| Compound | Space group | Functional | Density [g/cm³] | Energy above competing phases [meV/atom] | Cohesive energy [eV/atom] |
|---|---|---|---|---|---|
| Ba2Se3Zn | Pnma, no. 62 | r2SCAN+rVV10 | 5.42 | -17 | 4.26 |